formula; space group; case; functional; remark; result
Mo2W2P5As3; Cm; Mo_W^{0} defect (next to 3 As and 4 P), calculated in a cell of 36 atoms; r2SCAN+SOC; -; density of states within about 0.4 eV of the Fermi level 0.196 states/eV per atom
GaSc2YN; P4/mmm; -; DFT (PBEsol); -; density of states within about 0.4 eV of the Fermi level 0.435 states/eV per atom
AlGa5Y; P4/mmm; Ca_Y defect, doped with 25% calcium; hybrid DFT (HSE06); -; density of states within about 0.4 eV of the Fermi level 0.321 states/eV per atom
Pd6Ca2Ge3; P31m; Pd_Ge^{0} defect, calculated in a cell of 33 atoms; hybrid DFT (HSE06); -; density of states within about 0.4 eV of the Fermi level 0.359 states/eV per atom
NbVP; P31m; Mn substituting for V, 1 in 9; DFT (PBEsol); -; density of states within about 0.4 eV of the Fermi level 0.594 states/eV per atom
PdRu3Ti8; P4/mmm; V_Pd^{0} defect, calculated in a cell of 48 atoms; SCAN+rVV10; -; density of states within about 0.4 eV of the Fermi level 0.945 states/eV per atom
Al12Ni; Im-3; -; r2SCAN+rVV10; -; density of states within about 0.4 eV of the Fermi level 0.383 states/eV per atom
Sr2LaRh; Cm; neutral La interstitial, 36-atom cell; DFT (r2SCAN); -; density of states within about 0.4 eV of the Fermi level 0.838 states/eV per atom
Al6Ti7; R-3m; V_Ti^{0} defect (15-fold site), calculated in a cell of 52 atoms; rev-vdW-DF2; -; density of states within about 0.4 eV of the Fermi level 0.879 states/eV per atom
Nb2WTi2C5; R3m; V_Ti^{0} defect (site 2 of 2), calculated in a cell of 40 atoms; r2SCAN+SOC; -; density of states within about 0.4 eV of the Fermi level 0.288 states/eV per atom
Ti4C2SbP; P-6m2; neutral Sb-on-P antisite, 32-atom cell; DFT (PBEsol); -; density of states within about 0.4 eV of the Fermi level 0.501 states/eV per atom
Ta2AlTiC4; P2/m; -; DFT (PBEsol); -; density of states within about 0.4 eV of the Fermi level 0.228 states/eV per atom
SnCu3; P6_3/mmc; Ti_Sn defect, on 1 of 6 sublattice sites; DFT (r2SCAN); -; density of states within about 0.4 eV of the Fermi level 0.338 states/eV per atom
NbTaC; P3m1; -; hybrid DFT (HSE06); -; density of states within about 0.4 eV of the Fermi level 0.191 states/eV per atom
Rh4CaP3; P4/mmm; V_Rh^{0} defect, calculated in a cell of 32 atoms; DFT (r2SCAN); -; density of states within about 0.4 eV of the Fermi level 0.376 states/eV per atom
BaSi2; P6/mmm; Ca_Ba defect, on 1 of 12 sublattice sites; hybrid DFT (HSE06); -; density of states within about 0.4 eV of the Fermi level 0.458 states/eV per atom
SnGe4Si; Pm; Si_Ge^{0} defect (site 2 of 8), calculated in a cell of 24 atoms; DFT-LDA; -; density of states within about 0.4 eV of the Fermi level 0.078 states/eV per atom
Co5Cu2; P3m1; Ni substituting for Co (site 5 of 10), 3.33% Ni; DFT (r2SCAN); -; "density of states within about 0.4 eV of the Fermi level 0.656 states/eV per atom; spin polarisation near the Fermi level -58.03 %; net spin moment of the cell 51.66 μB; largest spin moment on one atom 1.931 μB"
Hf7C3; R-3m; V_Hf^{0} defect (site 1 of 4), calculated in a cell of 30 atoms; optB88-vdW; -; density of states within about 0.4 eV of the Fermi level 0.682 states/eV per atom
D03-ordered AlFe3; -; Ag_Fe defect (next to 8 Fe), on 1 of 24 sublattice sites; TASK; -; "density of states within about 0.4 eV of the Fermi level 0.700 states/eV per atom; spin polarisation near the Fermi level -60.16 %; largest spin moment on one atom 2.782 μB"
RuZr4N2; Cmcm; Ti_Zr defect (next to 2 N and 2 Ru), on 1 of 16 sublattice sites; DFT (PBEsol); doubtful: it relaxed to a cell whose proportions differ from the given one's by over 8%; density of states within about 0.4 eV of the Fermi level 0.510 states/eV per atom
Bi2GaHf6; P-62m; Hf_Bi^{0} defect, calculated in a cell of 27 atoms; hybrid DFT (HSE06); -; density of states within about 0.4 eV of the Fermi level 0.427 states/eV per atom
Ge2Si3C5; Imm2; -; hybrid DFT (HSE06); -; density of states within about 0.4 eV of the Fermi level 0.085 states/eV per atom
Pd4Pt2Y2B; I4/mmm; Ti_Y defect, doped with 12.5% titanium; HISS; -; density of states within about 0.4 eV of the Fermi level 0.317 states/eV per atom
TiCu2Te3; -; I_Te defect (next to 3 Cu and 2 Ti) in a sheet, doped with 5.56% iodine; DFT (r2SCAN); -; density of states within about 0.4 eV of the Fermi level 0.380 states/eV per atom
Zn5Ag2Ru; C2/m; Ga_Zn defect (next to 4 Ru and 8 Zn), on 1 of 20 sublattice sites; vdW-DF-cx; doubtful: the average over energy may be far from the value at the Fermi level itself, and can even change the other way; density of states within about 0.4 eV of the Fermi level 0.370 states/eV per atom
Sn2La5O12; C2/m; V_O^{0} defect (site 1 of 4), calculated in a cell of 38 atoms; DFT (PBEsol); -; density of states within about 0.4 eV of the Fermi level 0.000 states/eV per atom
Hf5NbIn2; C2/m; Zn substituting for In, 1 in 8; HSEsol; -; density of states within about 0.4 eV of the Fermi level 0.624 states/eV per atom
MgPt5Ga; P4/mmm; neutral Pt vacancy (12-fold site), 28-atom cell; DFT (PBEsol); -; density of states within about 0.4 eV of the Fermi level 0.694 states/eV per atom
ZrY3O; R-3m; Hf_Zr defect, on 1 of 7 sublattice sites; DFT (r2SCAN); -; density of states within about 0.4 eV of the Fermi level 1.126 states/eV per atom
Ga2V3HfN2; P3m1; -; hybrid DFT (HSE06); -; density of states within about 0.4 eV of the Fermi level 0.453 states/eV per atom
AlIn2Sb3; P1; Mg_Al defect, on 1 of 6 sublattice sites; DFT (PBEsol); -; density of states within about 0.4 eV of the Fermi level 0.399 states/eV per atom